Computed values

PBE+D3 gives mercury on the aluminum site in rhombohedral AlInMgO<sub>4</sub> in R3m, No. 160 (1 in 4) (remark: doubtful) a total spin moment per cell of 0.132 μ_B and a highest spin magnetic moment among all atomic sites of 0.031 μ_B. LDA+U predicts that phosphorus on the oxygen site (site 2 of 6) in monoclinic Ti<sub>4</sub>Bi<sub>2</sub>O<sub>11</sub> in C2/m, No. 12 (4.55% P) (remark: doubtful) has a total spin moment per cell of 1 μ_B and a highest spin magnetic moment among all atomic sites of 0.570 μ_B. r2SCAN0 gives silicon on the arsenic site in tetragonal Al<sub>3</sub>NAs<sub>2</sub> in I-4m2, No. 119 (1 in 10) (remark: doubtful) a total spin moment per cell of 0.248 μ_B and a highest spin magnetic moment among all atomic sites of 0.049 μ_B. PBE gives bismuth on the tungsten site (site 1 of 2) in a sheet of MoW<sub>2</sub>S<sub>6</sub> (25% Bi) (remark: doubtful) a total spin moment per cell of 0.167 μ_B and a highest spin magnetic moment among all atomic sites of 0.046 μ_B. r2SCAN+rVV10 predicts that a neutral bismuth vacancy in mullite-type Al<sub>4</sub>Bi<sub>2</sub>O<sub>9</sub> (30-atom cell) has a total spin moment per cell of 1.001 μ_B and a highest spin magnetic moment among all atomic sites of 0.483 μ_B. PBEsol gives a neutral magnesium vacancy (6-fold site) in monoclinic TiZrMg<sub>4</sub>O<sub>8</sub> in C2/m, No. 12 (28-atom cell) a total spin moment per cell of 2 μ_B and a highest spin magnetic moment among all atomic sites of 0.440 μ_B. PBE gives a neutral oxygen vacancy (next to 2 Nb and 1 V) in triclinic VNbO<sub>5</sub> in P1, No. 1 (28-atom cell) a total spin moment per cell of 2 μ_B and a highest spin magnetic moment among all atomic sites of 0.887 μ_B. PBE predicts that F substituting for O in BaSrHfTiO6 in F-43m (1 in 24) (remark: doubtful) has a total spin moment per cell of 0.142 μ_B and a highest spin magnetic moment among all atomic sites of 0.024 μ_B. r2SCAN gives a neutral Th vacancy in Th2CeO6 in Immm (36-atom cell) a total spin moment per cell of 4 μ_B and a highest spin magnetic moment among all atomic sites of 0.438 μ_B. r2SCAN predicts that a neutral oxygen self-interstitial in monoclinic VTi<sub>2</sub>HfO<sub>8</sub> in P2/m, No. 10 (24-atom cell) has a total spin moment per cell of 2 μ_B and a highest spin magnetic moment among all atomic sites of 0.998 μ_B. mBJ gives aluminum on the tin site (site 2 of 3) in monoclinic SnMgO<sub>2</sub> in Pm, No. 6 (1 in 6) a total spin moment per cell of 1 μ_B and a highest spin magnetic moment among all atomic sites of 0.297 μ_B. PBEsol gives barium on the potassium site (6-fold site) in orthorhombic K<sub>2</sub>Rb<sub>2</sub>OBr<sub>2</sub> in Imm2, No. 44 (25% Ba) (remark: doubtful) a total spin moment per cell of 0.009 μ_B and a highest spin magnetic moment among all atomic sites of 0.000 μ_B. r2SCAN+rVV10 gives nitrogen on the oxygen site (next to 4 Zn) in tetragonal ordered Mg<sub>0.25</sub>Zn<sub>0.75</sub>O in P-4m2, No. 115 (1 in 16) (remark: doubtful) a total spin moment per cell of 0.333 μ_B and a highest spin magnetic moment among all atomic sites of 0.142 μ_B. PBEsol predicts that a neutral germanium vacancy (site 1 of 2) in orthorhombic SnGe<sub>2</sub>SiO<sub>8</sub> in Cmm2, No. 35 (24-atom cell) (remark: doubtful: the moment doesn't fit the electron count, so bands are partly filled on this k-mesh) has a total spin moment per cell of 2.343 μ_B and a highest spin magnetic moment among all atomic sites of 0.567 μ_B. PBE gives Bi substituting for Ti in Sn2TiO4 in P42/mbc (1 in 4) (remark: doubtful) a total spin moment per cell of 0.000 μ_B and a highest spin magnetic moment among all atomic sites of 0.000 μ_B. r2SCAN predicts that vanadium on the titanium site in orthorhombic TiO<sub>2</sub> in Imma, No. 74 (under +3% of biaxial strain in the (100) plane, 1 in 10) has a total spin moment per cell of 1 μ_B and a highest spin magnetic moment among all atomic sites of 0.764 μ_B. PBE gives a neutral oxygen vacancy in rhombohedral NiO in R-3m, No. 166 (28-atom cell) (remark: doubtful) a total spin moment per cell of 0.000 μ_B. HSE06 predicts that Sb substituting for Cd in CdZnTe2 in P-4m2 (1 in 8) has a total spin moment per cell of 0.999 μ_B and a highest spin magnetic moment among all atomic sites of 0.027 μ_B. r2SCAN predicts that nitrogen on the oxygen site (site 3 of 3) in orthorhombic ordered Ge<sub>0.25</sub>Sn<sub>0.75</sub>O<sub>2</sub> in Immm, No. 71 (1 in 16) has a total spin moment per cell of 1 μ_B and a highest spin magnetic moment among all atomic sites of 0.621 μ_B. rVV10 gives indium on the germanium site in orthorhombic GeS<sub>2</sub> in Ibam, No. 72 (under -2.4% of biaxial strain in the (001) plane, 1 in 12) (remark: doubtful: the moment doesn't fit the electron count, so bands are partly filled on this k-mesh) a total spin moment per cell of 0.757 μ_B and a highest spin magnetic moment among all atomic sites of 0.065 μ_B. LDA predicts that arsenic on the selenium site in chalcopyrite GaAgSe<sub>2</sub> (1 in 16) has a total spin moment per cell of 0.926 μ_B and a highest spin magnetic moment among all atomic sites of 0.372 μ_B. PBE gives neutral chromium on the gold site in rhombohedral CrAuO<sub>2</sub> in R-3m, No. 166 (28-atom cell) a total spin moment per cell of 26 μ_B and a highest spin magnetic moment among all atomic sites of 3.776 μ_B. PBE gives iron on the molybdenum site (next to 3 S, 2 Se and 1 Te) in a sheet of Mo<sub>2</sub>S<sub>2</sub>SeTe (12.5% Fe) a total spin moment per cell of 2 μ_B and a highest spin magnetic moment among all atomic sites of 1.292 μ_B. PBEsol predicts that gallium on the germanium site in orthorhombic Na<sub>2</sub>GeO<sub>3</sub> in Cmc2<sub>1</sub>, No. 36 (1 in 6) has a total spin moment per cell of 1 μ_B and a highest spin magnetic moment among all atomic sites of 0.307 μ_B. LDA gives germanium on the aluminum site in rhombohedral AlBiIn<sub>3</sub>Sb<sub>3</sub> in R3m, No. 160 (1 in 4) (remark: doubtful) a total spin moment per cell of 0.002 μ_B and a highest spin magnetic moment among all atomic sites of 0.000 μ_B. r2SCAN+D4 predicts that neutral phosphorus on the sulfur site in tetragonal Li<sub>3</sub>PS<sub>4</sub> in I-42m, No. 121 (32-atom cell) has a total spin moment per cell of 1 μ_B and a highest spin magnetic moment among all atomic sites of 0.279 μ_B. r2SCAN gives mercury on the indium site in InN (1 in 18) (remark: doubtful: the moment doesn't fit the electron count, so bands are partly filled on this k-mesh) a total spin moment per cell of 0.851 μ_B and a highest spin magnetic moment among all atomic sites of 0.121 μ_B. PBE gives a neutral Ta vacancy (site 1 of 2) in MgHfTa2O8 in C2 (24-atom cell) a total spin moment per cell of 5 μ_B. PBE+D3 gives Ga substituting for Si in SiGe2N4 in P21/m (1 in 4) (remark: doubtful: the moment doesn't fit the electron count, so bands are partly filled on this k-mesh) a total spin moment per cell of 0.777 μ_B and a highest spin magnetic moment among all atomic sites of 0.213 μ_B. optB88-vdW gives Pd substituting for Ru in RuGe in Pm-3m (1 in 16) a total spin moment per cell of 0.001 μ_B and a highest spin magnetic moment among all atomic sites of 0.000 μ_B. r2SCAN predicts that antimony on the cadmium site (site 6 of 6) in trigonal Cd<sub>3</sub>SSe<sub>2</sub> in P3m1, No. 156 (1 in 18) (remark: doubtful: the moment doesn't fit the electron count, so bands are partly filled on this k-mesh) has a total spin moment per cell of 0.778 μ_B and a highest spin magnetic moment among all atomic sites of 0.184 μ_B. PBEsol gives a neutral lutetium vacancy in monoclinic GaLuO<sub>3</sub> in C2/m, No. 12 (30-atom cell) a total spin moment per cell of 3 μ_B and a highest spin magnetic moment among all atomic sites of 0.432 μ_B.